Au3Cu2 in Immm, (001) surface, 22.5 Å film
functional: TM
electron work function: 4.97 eV

YNi2Cu4, (101) slab, thickness t ≈ 8 Å (ordered-cell indices)
functional: HSE06
electron work function: 4.43 eV

orthorhombic SrMgAu in Pnma, no. 62, (001) slab, film thickness 17.8 Å
functional: HSE06
electron work function: 2.46 eV

Nb6WPt in I4/mmm, (100) surface, 11.4 Å film
functional: PBEsol
electron work function: 4.47 eV